formula  symmetry  case  method  remark  result
Ir(111)/Pca2_1-Hf$_{0.5}$Zr$_{0.5}$O$_{2}$(111)/Ir(111) junction in short circuit  -  6 cation planes thick, ordered alloy, fcc Ir strained to fit the film, abrupt single-domain model, polarization counted from cubic fluorite, polarized from bottom to top, with one O vacancy just above cation plane 1 from the bottom (by its place in the cubic fluorite), on a site that is threefold in the bulk, one per 45 Å², neutral cell  LDA on r2SCAN+rVV10 geometries  not checked against measurements; includes a local reversal of the film's polarization  defect formation energy of the vacancy (chemical potential from O$_{2}$ at 0 K, no correction applied) 4.51 eV
Ge(110) with a monolayer of H (one on each outermost Ge atom)  -  etch step (*Ge)(*GeH)2Ge(CH3) + HF(g) → (*Ge)(*GeH)GeF(CH3) + *GeH2 (HF breaking the Ge-Ge chain bond), cell area 1.36 nm²  r2SCAN+rVV10  this method missed its lab check on barriers  intrinsic activation barrier (referenced to the adsorbed reactants) 2.10 eV; energy of the transition state with respect to the infinitely separated reactants 1.89 eV; energy barrier for the reverse reaction 1.19 eV
Zr(CH$_{3}$)* → Zr(CH$_{2}$)* + H* step on Al-terminated D0₂₃-ZrAl$_{3}$(110)  -  -  rev-vdW-DF2  this method puts whole depositions too far uphill  reaction energy E$_{rxn}$, non-interacting separate adsorbates 0.13 eV
Al$_{7}$ScN$_{8}$  Cm, #8  Ba$_{Al}$, ordered alloy, Wyckoff position 2a, coordinated by 4 N at an average distance of 1.91 Å, chemical potentials referenced to the elemental phases  rev-vdW-DF2 with HSE06 band edges  not converged with the cell's size; not checked against measurements  formation energy (E$_{F}$ = E$_{g}$/2) 5.36 eV; lowest-formation-energy charge state at midgap -1 e